DFT results

WCu$_{4}$ (space group #87)
functional: MACE-MPA-0 (machine-learned potential)
remark: doubtful: it relaxed to a cell whose proportions differ from the given one's by over 8%
bulk modulus B: 178 GPa